| compound | space group | theory | threshold energy for direct absorption of 1 per micrometer [eV] | calculated absorption edge offset above E_g [eV] | threshold energy for direct absorption of 10 per micrometer [eV] | direct contribution to the absorption coefficient at 589 nm [per μm] | ideal solar cell efficiency for a 0.5 μm thick absorber with direct absorption only [%] |
|---|---|---|---|---|---|---|---|
| PbUO2(SeO3)2 | Pmc21 | r2SCAN shifted to the HSE06 gap | 3.77 | 0.22 | 3.92 | 0.00 | 0.5 |
| CsKU2O7 | P4/mmm | r2SCAN shifted to the HSE06 gap | 4.37 | 0.88 | 4.47 | 0.00 | 0.0 |
| C14H8CuF4N4O4 | P-1 | r2SCAN+rVV10 shifted to the HSE06 gap | 4.07 | 0.34 | 5.17 | 0.00 | 0.1 |
| Rb4Ca3H10 | I4/mmm | r2SCAN shifted to the HSE06 gap | 4.31 | 0.01 | 4.70 | 0.00 | 0.0 |
| RbLi2PuCl6 | R-3 | r2SCAN+rVV10 shifted to the HSE06 gap | 5.98 | 2.34 | 6.26 | 0.00 | 0.0 |
| Cs3NaTh2S6 | C2/m | r2SCAN+rVV10 shifted to the HSE06 gap | 3.87 | 0.18 | 4.07 | 0.00 | 0.2 |
| ZnInGaO4 | Cmcm | r2SCAN shifted to the HSE06 gap | 3.03 | 0.29 | 4.20 | 0.00 | 3.7 |
| C14H10CuN4O6S2 | P-1 | r2SCAN+rVV10 shifted to the HSE06 gap | 3.92 | 0.31 | 4.84 | 0.00 | 0.2 |
| Rb2ZnH4 | Pnma | r2SCAN shifted to the HSE06 gap | 5.33 | 0.14 | 5.52 | 0.00 | 0.0 |
| C19H16BrNO | P21 | r2SCAN+rVV10 shifted to the HSE06 gap | 2.90 | 0.04 | 4.21 | 0.00 | 3.4 |
| CsNiPdF5 | Imma | r2SCAN+U shifted to the HSE06 gap | 3.23 | 0.28 | 5.34 | 0.00 | 1.7 |
| GeIBr | P3m1 | r2SCAN+rVV10 shifted to the HSE06 gap | 3.00 | 0.20 | 3.22 | 0.00 | 4.8 |
| SrGaF5 | P212121 | r2SCAN shifted to the HSE06 gap | 8.60 | 0.21 | 9.34 | 0.00 | 0.0 |
| AgCuCrF6 | C2/c | r2SCAN+U shifted to the HSE06 gap | 3.28 | 0.05 | 3.39 | 0.00 | 2.1 |
| Y3InO6 | R-3 | r2SCAN shifted to the HSE06 gap | 5.44 | 0.24 | 6.28 | 0.00 | 0.0 |
| CsGd(SeO4)2 | P-3 | r2SCAN shifted to the HSE06 gap | 6.46 | 0.27 | 7.04 | 0.00 | 0.0 |
| Cm2Ta2O7Cl2 | C2/m | r2SCAN shifted to the HSE06 gap | 4.73 | 0.26 | 5.42 | 0.00 | 0.0 |
| K3Tl(SeO3)2 | P-3 | r2SCAN shifted to the HSE06 gap+SOC | 4.09 | 0.21 | 4.78 | 0.00 | 0.0 |
| CsK2BSe3 | Pmmn | r2SCAN+rVV10 shifted to the HSE06 gap | 3.63 | 0.62 | 4.15 | 0.00 | 0.7 |
| CuCd2NpO6 | C2/m | r2SCAN shifted to the HSE06 gap | 2.90 | 0.04 | 3.11 | 0.00 | 5.8 |
| Cs2Na3Cl5 | Immm | r2SCAN+rVV10 shifted to the HSE06 gap | 5.91 | 0.13 | 6.99 | 0.00 | 0.0 |
| Cs2MgGeO4 | Pc | r2SCAN shifted to the HSE06 gap | 6.09 | 0.66 | 6.75 | 0.00 | 0.0 |
| Cs2TiW3O12 | R-3m | r2SCAN shifted to the HSE06 gap | 4.08 | 0.23 | 4.60 | 0.00 | 0.0 |
| Pb2As3O6Br | P21/m | r2SCAN shifted to the HSE06 gap | 4.50 | 0.13 | 4.97 | 0.00 | 0.0 |